Formula & Symmetry & Theory & Result \\
\hline
MgAlInPbO6 & R3 & PBEsol & calculated smallest valence-to-conduction band gap at the same k-point 1.480 eV \\
Hf$_7$Mo & I4/mmm & PBEsol & calculated VBM–CBM gap 0.0 eV \\